RPBE//r2SCAN+rVV10 gives the etch step (*Si)(*SiF)SiF2 + F(g) → (*Si)SiF3 + *SiF• (F• breaking the Si-Si chain bond; once the site has reacted with 1 F2) on Si(110), with one F on each top Si atom (1.25 nm² cell) (remark: not checked against measurements) a reaction energy ΔE_r (product relative to isolated reactants) of -3.33 eV.
r2SCAN+rVV10 predicts that one triplet O2 molecule in vitreous ZrO₂ (at one cell's bottleneck, in a ring of 4 Zr and 4 O atoms, centred 1.43 Å from the nearest atom of the undisturbed glass, closest contact O to O 2.07 Å) (remark: a learned potential made the glass; the search can miss sites where the gas takes an electron or reacts; for the intact gas, which may also react with the glass; the gas is partly an ion, which semilocal DFT favours; some of the gas's spin passes to the glass; a lower path may be missing) has a hopping distance for the barrier crossing of 7.5 angstrom, a max net atomic shift over the hop (glass atoms only) of 0.4 angstrom, an E_TS − E(shallower site) for that single hop at coarser settings of 2.66 eV and a saddle-point energy of that single hop relative to its lower-energy endpoint (lower-precision settings) of 2.88 eV.
LAK on r2SCAN geometries gives an O atom (neighbours Ga at 1.81 Å (which has 4 O), In at 2.19 Å (5 O), In at 2.37 Å (7 O); 2.48 Å from the defect) at an O vacancy holding two H (charge 0; as two H on metals; the missing O was bonded to 2 In and 2 Ga; nearest metals Ga at 1.8 Å, In at 2.3 Å, Ga at 2.5 Å, In at 2.6 Å and Ga at 3.5 Å) in amorphous oxide of In and Ga in the atomic ratio 3:1 (remark: such values missed their lab check; a learned potential made the glass; the sign means little, as η is near 1) a nuclear quadrupole coupling constant C_Q of ¹⁷O of 5.26 MHz and an EFG asymmetry parameter η of 0.86.
r2SCAN meta-GGA predicts that O vacancy near the amorphous ZrO₂/amorphous Al₂O₃ interface (0.1 Å into the amorphous Al2O3 from interface 1) (remark: one site in one model; one charge is only metastable; the glass itself may hold the carrier; the defect moves or rebonds away from this site; the same calculation in HSE06 missed its lab check) has a (+1/-1) charge transition level above the VBM of amorphous ZrO₂ of 4.21 eV.
BEEF-vdW on rev-vdW-DF2 geometries predicts that an ordered monolayer of the carboxylic acid C19H38O2 (R-COOH → RCOO* + ½ H2, R = octadecyl) on bare Cu(110) surface (5.58 molecules per nm², 1 per cell) (remark: this kind of calculation missed its lab check; such changes were mostly too negative; a thicker slab binds a little more weakly) has a work function change upon coating of 0.08 eV.
r2SCAN meta-GGA gives N-decorated O vacancy near the interface of amorphous HfO₂ on amorphous In₂O₃ (6.5 Å into the amorphous In2O3 from interface 1) (remark: one site in one model; shallow levels aren't counted; the defect moves or rebonds away from this site; includes a wider rearrangement of the stack; a more oxidized form may be more stable; its depth differs with its charge) a thermodynamically stable charge state for all Fermi levels in the gap of amorphous In₂O₃ of 5 e.
ωB97X-D3(BJ) predicts that gaseous Ti(CH3)(NH2)Cp2 has a dipole moment μ of 1.26 D.
r2SCAN on HSE06 geometries predicts that a palladium-on-silicon substitution (Pd_Si) in beta-trisilicon tetranitride (P6₃/m) (charge -2, spin 1, about Cs symmetry, nucleus: Pd with 4 N at 2.03 to 2.06 Å, part of the defect and with the most spin) (remark: transition-metal guests' couplings missed their lab check; the orbital term is left out, and may be large) has an isotropic hyperfine constant a_iso of palladium-105 of 56.9 MHz and an anisotropic hyperfine parameter b for ¹⁰⁵Pd (A∥ = a + 2b) of -9.88 MHz.
r2SCAN meta-GGA gives bulk InSb (F-43m) in which 3.12% of the indium sites are occupied by scandium (impurity density 4.5×10²⁰ cm⁻³) (periodic array of neutral dopants, at the undoped r2SCAN+rVV10 lattice, no spin-orbit coupling) (remark: not checked against measurements) a number of free charge carriers in the host bands per impurity atom of 0.00.
r2SCAN with HSE06 band edges predicts that a scandium-on-indium substitution (Sc_In) in Al₃InAs₄ (P4̄3m) (an ordered alloy, with the pure elements as reservoirs) (remark: not checked against measurements) has an energy of defect formation with the Fermi level at the gap centre of -0.99 eV and a ground-state defect charge for E_F − E_V = E_g/2 of 0.00 e.
HSE06 ΔSCF on r2SCAN+rVV10 geometries gives a surface Ti atom (bonded to 5 O, and to Cl of the adsorbate; 0.8 Å below the adsorbate-free surface's top heavy atom; one of 3 alike) beside intact adsorbed TiCl4 on clean anatase TiO₂(101) (coverage 0.86 per nm²) (remark: its lab check passed, but had no case like this; its calibration, in a metal, may not carry over; less sure, as electrons probably drifted into a level that the hole pulls down; less sure for a transition metal in a compound) a Ti 2p3/2 BE (vs. E_vac of the adsorbate-free surface, one-point calibration to experiment) of 463.65 eV.
r2SCAN on r2SCAN+rVV10 geometries gives a surface Ta atom (bonded to 5 N, and to O of the adsorbate; 0.6 Å below the adsorbate-free surface's top heavy atom) beside intact adsorbed SiMe3(OMe) on distorted, bare (100) slab of cubic TaN (coverage 0.65 per nm²) (remark: the thin slab distorts; the surface is metastable, as it has a lower form; at best metastable, as a reacted form is lower) a Bader atomic charge q(Ta) in the electronic ground state of 1.92 e and a final-state Bader charge of Ta, including the core-hole charge of 1.42 e.